crystal; space group; system; functional; electron work function [eV]
Cu₂GeSSe₂; Imm2; (010) facet, 11.5 Å film; mBEEF; 5.1